{"compound": "(101) face of alpha-cristobalite SiO2 carrying 4.9 hydroxyls per square nanometre as single silanols", "system": "C atom (in C5H12CuNO; bonded to 3 H and N; 2.8 Å above the adsorbate-free surface's top heavy atom) of the adsorbed product of the step O-H* + Cu(dmap)2 → O-Cu(dmap)* + Hdmap (dmap = 1-dimethylamino-2-propoxo), θ = 0.61 nm⁻²", "method": "r2SCAN+rVV10", "remark": "the product may have lower forms", "shortest bond length C-H [Å]": 1.09, "longest bond length C-H [Å]": 1.10, "bond length C-N [Å]": 1.47}
{"compound": "uncovered (110) face of molybdenum", "system": "C atom (bonded to 3 H and C; C-C 1.52 Å) of intact adsorbed Ru(EtCp)2, θ = 0.89 nm⁻²", "method": "r2SCAN+rVV10", "remark": "partly dissociated, with a bond stretched by over 18%", "shortest bond length C-H [Å]": 1.09, "longest bond length C-H [Å]": 1.10, "height above the adsorbate-free surface's top heavy atom [Å]": 3.7}
{"compound": "monoclinic ZrO2(-111) hydroxylated to 4.5 bridged OH groups/nm²", "system": "C atom (in C4H11N2Zr; bonded to 2 H, N and Zr, and to Zr of the surface) of the adsorbed product of the step O-Zr(NMe2)3* → O-Zr(NMe2)(NMeCH2)* + HNMe2 (earlier: Zr(NMe2)4 binds at O-H and loses NMe2 as HNMe2), θ = 0.75 nm⁻²", "method": "r2SCAN+rVV10", "remark": "the product may have lower forms", "shortest bond length C-H [Å]": 1.10, "longest bond length C-H [Å]": 1.11, "bond length C-N [Å]": 1.44, "bond length C-Zr [Å]": 2.35, "bond length C-Zr (to the surface) [Å]": 2.55, "height above the adsorbate-free surface's top heavy atom [Å]": 1.2}
{"compound": "uncovered (0001) face of ruthenium", "system": "C atom (bonded to 3 H and C; one of 6 alike) of intact adsorbed 2,2,6,6-tetramethyl-3,5-heptanedione (enol), θ = 0.63 nm⁻²", "method": "r2SCAN+rVV10", "shortest bond length C-H [Å]": 1.09, "longest bond length C-H [Å]": 1.12, "bond length C-C [Å]": 1.53, "height above the adsorbate-free surface's top heavy atom [Å]": 3.0}